First-principles data

Calculations on the NH₃/anatase TiO₂(101) adsorption system with a bare substrate (non-dissociative adsorption, θ = 0.86 nm⁻²) with HSE06-D3//r2SCAN+rVV10 yield an E_slab+ads − E_slab − E_ads,free of -1.27 eV.

With rev-vdW-DF2//r2SCAN+rVV10, we obtain for AsH₃ on beta-Si₃N₄ (0001) having 6.0 OH/nm² plus 6.0 NH/nm² (non-dissociative adsorption, θ = 0.67 nm⁻²) (remark: not checked against measurements; the surface is metastable, as it has a lower form) an E_slab+ads − E_slab − E_ads,free of -0.24 eV.

With r2SCAN+rVV10, we obtain for Si(nPr)Cl3 adsorbed on bare RuO2(110) (non-dissociative adsorption, θ = 0.85 nm⁻²) (remark: this method missed its lab check; the slab's magnetism is unchecked; the slab's magnetism is probably much exaggerated; at best metastable, as a reacted form is lower in r2SCAN+rVV10) an E_slab+ads − E_slab − E_ads,free of -1.56 eV.

Calculations on SiMe3(NEt2) adsorbed on TiN(111), with a full layer of O in the places of the next N, and H on one O in three (coverage 1.08 per nm², intact) with r2SCAN+rVV10 (remark: not checked against measurements; an idealized termination) yield an E_slab+ads − E_slab − E_ads,free of -1.21 eV.